Computed values

Mo2ZrO8 in Pmn2_1 by HSE06 → computed band gap 4.63 eV
alpha-Bi2O5Se by DD-RSH-CAM with spin-orbit coupling → computed band gap 4.56 eV